r2SCAN+rVV10 run on BaAgInP2 (space group I-4m2) finished: ΔE_f = -0.62 eV atom⁻¹